Computed values

(10-11) Co3Pd surface (No. 194) / r2SCAN / E_surf 2.26 J/m^2
Bi4Sb3Te (Pm), (100) surface / r²SCAN+rVV10 / E_surf 0.37 J/m^2